DFT results

| crystal | system | theory | remark | result |
|---|---|---|---|---|
| amorphous Al₂O₃ surface with F at an areal density of 7.2 atoms/nm² | Cl atom (bonded to H, and to Al of the surface; donating an H bond to F) of intact adsorbed HCl, surface concentration Γ = 0.90 nm⁻² | r2SCAN ΔSCF on r2SCAN+rVV10 geometries | its lab check passed, but had no case like this; one small patch, and a learned potential made the glass; the surface is metastable, as it has a lower form; a bond of the surface opens | core-level Cl 2p3/2 binding energy (from the vacuum level of the adsorbate-free surface, calibrated to one measured line) 207.09 eV |
| clean monoclinic HfO₂(1̄11) slab | Cl atom (bonded to Al, and to Hf of the surface) of intact adsorbed AlMe2Cl, surface concentration Γ = 0.76 nm⁻² | r2SCAN ΔSCF on r2SCAN+rVV10 geometries | its lab check passed, but had no case like this | core-level Cl 2p3/2 binding energy (from the vacuum level of the adsorbate-free surface, calibrated to one measured line) 204.31 eV |
| dimerized Si(100) (2×1) with a monolayer of Cl, one on each dimer atom | surface Cl atom (bonded to Al of the adsorbate; 2.6 Å above the adsorbate-free surface's top heavy atom) beside reacted AlMe3 (split into C2H6AlCl (with Cl from the slab, with no bond to the surface) and CH3 (on Si)), surface concentration Γ = 0.85 nm⁻² | r2SCAN ΔSCF on r2SCAN+rVV10 geometries | its lab check passed, but had no case like this; other products may be lower | core-level Cl 2p3/2 binding energy (from the vacuum level of the adsorbate-free surface, calibrated to one measured line) 204.22 eV |
| (101) surface of α-cristobalite SiO₂ with a single-silanol density of 4.9 nm⁻² | Cl atom (in C4H9Cl2HfO; bonded to Hf; one of 2 alike) of the adsorbed product of the step O-HfCl3* + tBuOH → O-HfCl2(OtBu)* + HCl (earlier: HfCl4 binds at O-H and loses Cl as HCl), surface concentration Γ = 0.61 nm⁻² | PBEsol ΔSCF on r2SCAN+rVV10 geometries | its lab check passed, but had no case like this; the product may have lower forms | core-level Cl 2p3/2 binding energy (from the vacuum level of the adsorbate-free surface, calibrated to one measured line) 204.39 eV |
| clean (0001) surface of ruthenium | Cl atom (bonded to W, and to 2 Ru of the surface; one of 2 alike) of intact adsorbed WCl5, surface concentration Γ = 0.99 nm⁻² | RPBE ΔSCF on r2SCAN+rVV10 geometries | its lab check passed, but had no case like this; at best metastable, as a reacted form is lower | core-level Cl 2p3/2 binding energy (from the Fermi level, calibrated to one measured line) 199.01 eV |